{"formula": "Al8NP7", "sg": "P-4m2", "case": "at 6 GPa", "xc": "PET-MAD-S 1.6 (machine-learned potential)", "volume [Å³/atom]": 17.9}
{"formula": "ZrNbW2N4", "sg": "Pmm2", "xc": "PET-OMat-S (machine-learned potential)", "volume [Å³/atom]": 10.8}
{"formula": "InSr₄Zn", "sg": "P4/mmm", "xc": "PET-MAD-S 1.6 (machine-learned potential)", "shear modulus (Hill average) [GPa]": 13.47, "Young's modulus (Hill average) [GPa]": 32.21, "elastic constant C11 [GPa]": 37.44, "elastic constant C12 [GPa]": 6.32, "elastic constant C13 [GPa]": 10.79, "elastic constant C33 [GPa]": 28.40}
{"formula": "LiNaSe", "sg": "P4/nmm", "xc": "PET-OMat-S+D3(BJ) (machine-learned potential)", "shear modulus (Hill average) [GPa]": 24.21, "Young's modulus (Hill average) [GPa]": 58.78, "elastic constant C11 [GPa]": 76.20, "elastic constant C12 [GPa]": 6.75, "elastic constant C13 [GPa]": 19.62, "elastic constant C33 [GPa]": 63.91}
{"formula": "CNZr₄", "sg": "Cmmm", "case": "+2% biaxial strain in the (010) plane, other dimensions held", "xc": "HSEsol", "density of states within about 0.2 eV of the Fermi level [states/eV per atom]": 0.432, "energy relative to the unstrained cell [meV/atom]": 18.26, "mean in-plane stress, positive in tension [GPa]": 8.638}
{"formula": "As₂Fe₃Ni₃Sb", "sg": "P6̄2m", "xc": "r2SCAN meta-GGA", "remark": "not the ground state", "density of states within about 0.4 eV of the Fermi level [states/eV per atom]": 0.581, "spin polarisation near the Fermi level [%]": -26.89, "highest zone-centre vibration of the computed cell [cm⁻¹]": 289.9, "largest spin moment on one atom [μB]": 2.955}
{"formula": "C₃V₂W", "sg": "Cm", "xc": "PET-MAD-S 1.6 (machine-learned potential)", "bulk modulus [GPa]": 273}
{"formula": "ZrAu", "sg": "P4/nmm", "xc": "HSE06 hybrid DFT", "density of states within about 0.2 eV of the Fermi level [states/eV per atom]": 0.399, "mean Fermi velocity [10⁵ m/s]": 6.191}
{"formula": "Bi₄Pd₄Zr₃", "sg": "I4̄2m", "xc": "DFT-LDA", "remark": "doubtful: the gap is so narrow that the bands may be inverted", "mean electron mass [m_e]": 0.25}
{"formula": "YSc3Ag4", "sg": "P4/mmm", "xc": "DFT (PBEsol)", "density of states within about 0.2 eV of the Fermi level [states/eV per atom]": 0.782, "shear modulus (Hill average) [GPa]": 29.97, "Young's modulus (Hill average) [GPa]": 80.63, "elastic constant C11 [GPa]": 134.8, "elastic constant C12 [GPa]": 48.48, "elastic constant C13 [GPa]": 75.66}
{"formula": "Al₄As₅Ga", "sg": "Imm2", "xc": "GFN1-xTB (tight binding)", "lowest optical phonon at the zone centre (negative if imaginary) [cm⁻¹]": 53.45}
{"formula": "B₂CaGeO₆", "sg": "R3̄", "xc": "vdW-DF2", "mean electron mass [m_e]": 0.98}